Within DFT-r2SCAN, InNbO4 in P2/c is found to have a Δa/a (%) per 1% ΔV/V of 0.25, a percentage b-axis strain at 1% volumetric strain of 0.43 and a percent change in lattice parameter c per 1% change in volume of 0.32.